Within HSE03, a (110) film of AgCu3 (about 8 Å thick ({100} on the underlying cubic axes), with In for the outermost Ag) is found to have a density of electronic states g(E) within roughly 0.2 eV on either side of the Fermi level of 0.314 states/eV per atom.

Neutral silver on the tin site (next to 12 Cu) in AgCu8Sn3 (C2) (simulation box of 48 atoms) was studied in vdW-DF-C09, where its density of electronic states g(E) within roughly 0.4 eV on either side of the Fermi level equals 0.272 states/eV per atom.

A (10-10) film of CaPtAl (about 12 Å thick (on the ordered crystal's own axes), with Zr for the outermost Ca) was studied in DFT-PBEsol, where its density of electronic states g(E) within roughly 0.2 eV on either side of the Fermi level equals 0.603 states/eV per atom.

Within MGGAC, Y2NiIn (P4/mmm) is found to have a density of electronic states g(E) within roughly 0.2 eV on either side of the Fermi level of 0.533 states/eV per atom.

A neutral Hf vacancy in Sc3Hf3MnBi2 (P-62m) (27-atom cell, from the pure elements) was studied in PET-OMat-S (machine-learned potential), where its E_f equals 1.96 eV.

Within DFT-PBEsol, barium replacing strontium in SrY3Zn4 (P4/mmm) (site fraction 1/4) is found to have a density of electronic states g(E) within roughly 0.4 eV on either side of the Fermi level of 0.828 states/eV per atom.

Within HISS, Rb2K2OBr2 (I4/mmm) (remark: doubtful) is found to have a harmonic mean of the directional hole effective masses of 1.726 m_0.

Au3Sb2 (Ibam) was studied in DFT-PBEsol, where its density of electronic states g(E) within roughly 0.4 eV on either side of the Fermi level equals 0.412 states/eV per atom.

Within HLE17, NaBa3Ru2O9 (P-3m1) is found to have a density of electronic states g(E) within roughly 0.4 eV on either side of the Fermi level of 0.711 states/eV per atom.

Sulfur replacing boron in AlB2-type zirconium boride (site fraction 1/16) was studied in SCAN (remark: doubtful: it includes the strain energy of another functional's geometry), where its ΔE_sub equals 4.06 eV.

Within DFT-r2SCAN, zirconium replacing yttrium (next to 3 As, 2 Bi and 1 Se) in Y4BiAs2Se (P2/m) (site fraction 1/16) is found to have a lattice parameter a of 7.225 Å, a b lattice parameter of 4.167 Å, a c-axis length of 7.303 Å, an average nearest-neighbor distance at the 6-coordinate dopant site of 2.905 Å and a ΔV/V (per-atom volumes) of -1.145 %.

The (110) surface of Sc3AuGa2 (P4/mmm) (4.8 Å film) was studied in DFT-r2SCAN, where its average nearest-neighbor distance equals 2.798 Å, its height difference between the highest and lowest nuclei in the film equals 2.640 Å and its shortest nearest-neighbor distance equals 2.749 Å.